Q: What does HSE06 give for VNi2Si2 [I4/mmm]?
A: The enthalpy of formation is -0.5 eV per atom.

Q: What does MACE-MPA-0 (machine-learned potential) give for N$_4$Nb$_2$VZr [Pmm2, no. 25]?
A: The enthalpy of formation is -1.2 eV per atom.

Q: What does SevenNet-0+D3(BJ) (machine-learned potential) give for KAgTiF6 [P312, #149]?
A: The enthalpy of formation is -2.8 eV per atom.

Q: What does r2SCAN+rVV10 give for Sr2IrRhN2 [Pmmm]?
A: The enthalpy of formation is -0.7 eV per atom.

Task: estimate the r2SCAN result for NiPdSi$_4$ [R-3m, no. 166].
Answer: enthalpy of formation -0.2 eV per atom

Task: estimate the LDA result for MgS$_4$TeZn$_4$ [R3m, no. 160] (remark: doubtful: it includes the strain energy of another functional's geometry).
Answer: enthalpy of formation -0.9 eV per atom

Q: What does PBEsol give for Hg$_2$S$_3$SeZn$_2$ [R3m, no. 160]?
A: The enthalpy of formation is -0.5 eV per atom.

Q: What does WC give for zinc silicon nitride [R-3m, no. 166] (remark: doubtful: it includes the strain energy of another functional's geometry)?
A: The enthalpy of formation is -0.4 eV per atom.

Task: estimate the PBEsol result for antiperovskite Cr$_3$GaN.
Answer: enthalpy of formation -0.4 eV per atom

Q: What does r2SCAN+rVV10 give for C$_2$NNbTa$_2$ [Cm, no. 8] (remark: doubtful: it includes the strain energy of another functional's geometry)?
A: The enthalpy of formation is -0.7 eV per atom.

Task: estimate the PBEsol result for Be$_5$MgS$_2$Te$_4$ [P3m1, no. 156].
Answer: enthalpy of formation -0.5 eV per atom

Q: What does HSE06 give for BaC$_2$O$_6$Sr [P2$_1$/m, no. 11]?
A: The enthalpy of formation is -2.4 eV per atom.